DFT results

[r²SCAN+rVV10] C₁₂H₁₁NO₃ (P1̄): field gradient Vzz (N) = -8.08 ×10²¹ V/m², field gradient's asymmetry (N) = 0.08, quadrupole coupling size (N) = 3.99 MHz, highest NQR line (N) = 3.08 MHz